Computed values

r²SCAN+U, scaled to measurement gives CaZn₂F₆ (Pbcn) (ion: Mn2+) a Mn²⁺ emission energy (r2SCAN+U) of 2.075 eV.